MnCo3 in P4/mmm (-2% biaxial strain in the (001) plane) was studied in MACE-MPA-0 (machine-learned potential), where its strain energy Es equals 3.053 meV atom⁻¹ and its average in-plane stress (σxx + σyy)/2 (tensile > 0) equals -1.841 GPa.